compound	symmetry	case	method	remark	result
a-InGaZnO₄ (6.9 OH/nm²)	-	reaction OH* + aniline → NHPh* + H2O, 1.16 nm² periodic slab, gas held at 10 Pa	transition-state theory on rev-vdW-DF2//r2SCAN+rVV10	not checked against measurements; one patch of a glass that a learned potential made; other bonds change too; the slab has a lower form	Arrhenius activation energy of the gaseous product's desorption step, 250 °C 0.82 eV; log10 of the rate coefficient for desorption of the gaseous product in s⁻¹ at 250 °C 9.3
bare, unpassivated (001) surface of the C54 polymorph of TiSi₂	-	surface Ti atom (bonded to 8 Si, and to N of the adsorbate; 0.1 Å above the adsorbate-free surface's top heavy atom) beside intact adsorbed HNMe2, surface concentration Γ = 0.64 nm⁻²	r2SCAN ΔSCF on r2SCAN+rVV10 geometries	its lab check passed, but had no case like this; the thin slab distorts; the surface is metastable, as it has a lower form	XPS chemical shift of Ti 2p3/2 from the substrate component 0.70 eV; ΔBE_initial(Ti 2p3/2) vs. substrate peak 1.06 eV; final-state component of the Ti 2p3/2 CLS (referenced to the substrate line) -0.36 eV
amorphous In-Ga-Zn oxide (In:Ga:Zn = 1:2:1)	-	Zn atom (bonded to 4 O at 1.90 to 2.02 Å), defect-free, quenched sample 4	HSE06 on r2SCAN geometries	such values missed their lab check; a learned potential made the glass	⁶⁷Zn NMR quadrupolar coupling parameter C_Q 19.4 MHz
diffusion of the Al self-interstitial in bulk NiAl	-	-	r2SCAN+rVV10	the same calculation in r2SCAN missed its lab check; the defect's lowest form includes an antisite, and might come apart	activation energy for migration 0.38 eV
CH₃CH + O → CH₃C + OH reaction with all species adsorbed on Mo(111)	-	-	harmonic transition-state theory on RPBE//rev-vdW-DF2	-	log10 k_fwd (s⁻¹ per site, unit coverages) at 200 °C 4.6; log10 k_fwd (s⁻¹ per site, unit coverages) at 300 °C 6.0; log10 k_fwd (s⁻¹ per site, unit coverages) at 400 °C 6.9; base-10 logarithm of the per-site reverse rate constant in s⁻¹ at 300 °C and unit coverages 6.5
Si(100)-(2×1) slab with one OH at the same end of every dimer in a row and one H at the opposite end	-	C atom (in a molecule with no bond to the surface; bonded to H and 2 C; one of 5 alike) of intact adsorbed aniline, surface concentration Γ = 0.85 nm⁻²	r2SCAN+rVV10	-	d_C-H 1.09 Å; bond length d(C-C) 1.39 Å; height above the topmost non-hydrogen atom of the adsorbate-free surface 3.2 Å
the reaction SiH2Cl2* → SiH2Cl* + Cl* on Si-terminated CoSi2(111) precovered with 6.3 CH2CHCH2 per nm²	-	1.12 nm² cell	rev-vdW-DF2	not checked against measurements; the surface itself rearranges; the layer rearranges into a higher form than its reference, and a lower one may exist; the search may have missed a lower arrangement of the layer	energy of reaction with all species adsorbed separately 0.75 eV
gaseous COI2	-	name: diiodooxocarbon	binary-encounter-Bethe (BEB) theory on Hartree-Fock orbitals with an ωB97M-V threshold	not checked against measurements	total electron impact ionisation cross-section at 70 eV 12.3 Å²; total electron impact ionisation cross-section at 100 eV 11.6 Å²; total electron impact ionisation cross-section at 200 eV 8.78 Å²; total electron impact ionisation cross-section at 500 eV 5.00 Å²; total electron impact ionisation cross-section at 1000 eV 2.99 Å²
HfO₂ (Pca2₁)	-	(101) film, 0% biaxial strain, homogeneous switching via the tetragonal phase	DFT (r2SCAN)	not checked against measurements	energy barrier for polarization reversal 86.4 meV per formula unit; spontaneous polarization Ps (half the switched charge along c) 52.1 μC/cm2
gas-phase dissociation ZnMe(hmds)⁺ → ZnMe + hmds⁺ (rearranged)	-	hmds: bis(trimethylsilyl)amido	ωB97M-V//ωB97X-D3(BJ)	not checked against measurements	ΔE_diss(0 K) 1.71 eV
C	Fd-3m	interstitial Mo, neutral, 1e20 defects/cm³	HSE06 (partly with r2SCAN force constants) + T-matrix and Boltzmann transport	the same calculation in r2SCAN missed its lab check; from a small supercell, whose images affect the defect strongly	mean phonon scattering rate at 4 THz due solely to defect-induced IFC changes 0.36 ns⁻¹; mean phonon scattering rate at 6 THz due solely to defect-induced IFC changes 1.9 ns⁻¹; mean phonon scattering rate at 8 THz due solely to defect-induced IFC changes 6.1 ns⁻¹; mean phonon scattering rate at 12 THz due solely to defect-induced IFC changes 41 ns⁻¹; mean phonon scattering rate at 16 THz due solely to defect-induced IFC changes 200 ns⁻¹; mean phonon scattering rate at 24 THz due solely to defect-induced IFC changes 160 ns⁻¹
Si adatom on the mixed Pd/Si-terminated Pd₂Si(11-21) surface (Fe₂P structure)	-	outermost atoms shifted to the lowest-energy configuration found without enlarging the as-cut cell	r2SCAN + transition-state theory with r2SCAN vibrations	this method missed its lab check on pure metals' adatoms; the vibrations may not be converged with the k-points; the crystal distorts easily, so it may depend on the cell; may be far off, as the crystal is nearly unstable; the path runs obliquely to this direction	log10[Dd (cm²/s)] across [11-2] at T = 300 °C -7.5; log₁₀ δD (surface mass transport, cm³/s, 100 °C, across [11-2], stoichiometric) -29.6; log₁₀ δD (surface mass transport, cm³/s, 300 °C, across [11-2], stoichiometric) -22.8; log₁₀ δD (surface mass transport, cm³/s, 400 °C, across [11-2], stoichiometric) -21.1
amorphous Si₃N₄ surface with 4.3 NH₂ nm⁻² and 4.3 NH nm⁻²	-	reaction N-[C4H8O]* + HfI4 → N-HfI3* + [C4H8O]I* at a full inhibitor layer of butanal (bound by butanal → C4H8O*; 0.9 per nm²), 1.16 nm² periodic slab, gas held at 10 Pa	transition-state theory on optB88-vdW//r2SCAN+rVV10	not checked against measurements; an unconfirmed saddle; its edge-sharing tetrahedra may be unusually reactive; one patch of a glass that a learned potential made; the slab has a lower form; with estimated vibrations	log10 of the first-order rate constant for reaction of the adsorbed species, in s⁻¹, at 250 °C 3.5
Ni at the Rh(111)/β-Si₃N₄(0001) coincidence interface	-	one solute atom per 1.56 nm², with Si₃N₄ strained 2% and 2% to fit a 25:3 surface-cell match at 30° rotation	DFT (PBEsol)	the same calculation in r2SCAN missed its lab check; an idealized interface, with no sites tried inside the Si3N4	Rice-Wang ΔW_sep per solute, solute retained on the cleaved Rh surface (< 0 embrittling) 0.30 eV
BaCuSn₂	Cmcm, No. 63	r2SCAN-optimized geometry with lattice parameters c < a < b	r2SCAN with spin–orbit coupling	-	Sharvin conductance per unit area through the (001) plane 0.428 ×10¹⁵ S/m²; Sharvin conductance per unit area through the (100) plane 0.394 ×10¹⁵ S/m²; Sharvin conductance per unit area through the (010) plane 0.199 ×10¹⁵ S/m²; Sharvin conductance per unit area through the (110) plane 0.394 ×10¹⁵ S/m²; Sharvin conductance per unit area through the (101) plane 0.386 ×10¹⁵ S/m²; Sharvin conductance per unit area through the (011) plane 0.422 ×10¹⁵ S/m²
the gas-phase dissociative electron attachment e⁻ + AlF3(NCMe) → AlF2(NCMe) + F⁻	-	NCMe: acetonitrile	PBE0-D3(BJ)//ωB97X-D3(BJ)	not checked against measurements	thermodynamic threshold (T = 0 K) 3.65 eV